LAK on r2SCAN geometries run on amorphous InGaZnO₄ with a low mass density of 4.75 g cm⁻³, Zn atom (bonded to 4 O; 3.09 Å from the defect) at interstitial H (charge +1; as a hydroxyl; nearest metals In at 2.6 Å, In at 2.6 Å, Zn at 2.8 Å, In at 2.8 Å and Zn at 3.0 Å) (remark: such values missed their lab check; a learned potential made the glass) finished: quadrupole coupling C_Q of ⁶⁷Zn = -17.8 MHz